Computed values

compound  symmetry  case  theory  result
ordered TaW$_{0.5}$Mo$_{2.5}$  I4/mmm  -  r2SCAN  elastic stiffness coefficient c$_{33}$ 466.6 GPa; elastic stiffness coefficient c$_{44}$ 99.24 GPa; ν$_H$ 0.305; polycrystalline longitudinal sound velocity 5.651 km/s; polycrystalline shear wave velocity 2.995 km/s; Θ$_D$ (elastic) 394.1 K
ordered Sn$_{0.5}$Ge$_{0.5}$S$_2$  P$\bar{4}$2c  -  PBEsol  elastic stiffness coefficient c$_{33}$ 40.14 GPa; elastic stiffness coefficient c$_{44}$ 21.98 GPa; ν$_H$ 0.311; polycrystalline longitudinal sound velocity 3.316 km/s; polycrystalline shear wave velocity 1.738 km/s; Θ$_D$ (elastic) 198.8 K
BaAu3Cu2  P6/mmm  on the lattice of BaPt3Cu2  HSEsol  elastic stiffness coefficient c$_{33}$ 231.2 GPa; elastic stiffness coefficient c$_{44}$ 48.02 GPa; ν$_H$ 0.350; polycrystalline longitudinal sound velocity 4.102 km/s; polycrystalline shear wave velocity 1.970 km/s; Θ$_D$ (elastic) 253.6 K
carbonyl sulfide  R3m  -  rVV10  elastic stiffness coefficient c$_{33}$ 38.36 GPa; elastic stiffness coefficient c$_{44}$ 2.62 GPa; ν$_H$ 0.286
YAgTe$_2$  P$\bar{3}$m1  -  PBEsol  elastic stiffness coefficient c$_{33}$ 98.56 GPa; elastic stiffness coefficient c$_{44}$ 23.23 GPa; ν$_H$ 0.326; polycrystalline longitudinal sound velocity 3.587 km/s; polycrystalline shear wave velocity 1.821 km/s; Θ$_D$ (elastic) 202.2 K
NbNi$_7$  P$\bar{6}$m2  -  r2SCAN  elastic stiffness coefficient c$_{33}$ 396.2 GPa; elastic stiffness coefficient c$_{44}$ 65.84 GPa; ν$_H$ 0.338; polycrystalline longitudinal sound velocity 6.005 km/s; polycrystalline shear wave velocity 2.969 km/s; Θ$_D$ (elastic) 442.9 K
WRu$_8$  I4/mmm  -  HSE06  elastic stiffness coefficient c$_{33}$ 516.4 GPa; elastic stiffness coefficient c$_{44}$ 245.7 GPa; ν$_H$ 0.280; polycrystalline longitudinal sound velocity 6.643 km/s; polycrystalline shear wave velocity 3.672 km/s; Θ$_D$ (elastic) 510.9 K
Ti$_2$PtS$_6$  P$\bar{3}$m1  -  rev-vdW-DF2  elastic stiffness coefficient c$_{33}$ 37.57 GPa; elastic stiffness coefficient c$_{44}$ 18.40 GPa; ν$_H$ 0.212